With r²SCAN, we obtain for Sn₃Pd₁₂Nb (No. 123) a plasma frequency of 2.18 eV, a rms Fermi velocity of 4.10 ×10⁵ m/s, a resistivity times mean free path of 44.6 ×10⁻¹⁶ Ω m², a lowest plasma frequency of 1.19 eV, a highest plasma frequency of 2.54 eV and a resistivity times mean free path along best axis of 33.0 ×10⁻¹⁶ Ω m².
With r²SCAN, we obtain for Y₆P₅ (No. 12) a plasma frequency of 2.51 eV, a rms Fermi velocity of 4.96 ×10⁵ m/s, a resistivity times mean free path of 40.2 ×10⁻¹⁶ Ω m², a lowest plasma frequency of 2.37 eV, a highest plasma frequency of 2.67 eV and a resistivity times mean free path along best axis of 35.4 ×10⁻¹⁶ Ω m².
Calculations on Mg₂Si (No. 62) with r²SCAN yield a plasma frequency of 2.19 eV, a rms Fermi velocity of 5.48 ×10⁵ m/s, a resistivity times mean free path of 61.3 ×10⁻¹⁶ Ω m², a lowest plasma frequency of 1.85 eV, a highest plasma frequency of 2.45 eV and a resistivity times mean free path along best axis of 51.9 ×10⁻¹⁶ Ω m².
With r²SCAN, we obtain for Al₃GaSc₂ (No. 25) a plasma frequency of 4.55 eV, a rms Fermi velocity of 6.39 ×10⁵ m/s, a resistivity times mean free path of 16.3 ×10⁻¹⁶ Ω m², a lowest plasma frequency of 3.64 eV, a highest plasma frequency of 5.96 eV and a resistivity times mean free path along best axis of 9.89 ×10⁻¹⁶ Ω m².